DFT results

amorphous form of Ga₂O₃, Ga atom (bonded to 5 O; 3.83 Å from the defect) at interstitial H (charge -1; as H on metal; nearest metals Ga at 1.6 Å, Ga at 2.8 Å, Ga at 2.9 Å, Ga at 3.0 Å and Ga at 3.2 Å) by LAK on r²SCAN geometries (remark: such values missed their lab check; a learned potential made the glass; usually not the lowest form at this charge) -> ⁷¹Ga quadrupolar coupling constant C_Q 21.5 MHz